Computed values

Crystal, Space group, Theory, Result
monoclinic MgSn2, "C2/c, #15", HSE06, calculated bandgap energy 0.00 eV
cubic MgZrPdCu, "F-43m, #216", r²SCAN, dimensionless electron–phonon coupling λel-ph 0.678; electron mean free path λ (300 K) 3.209 nm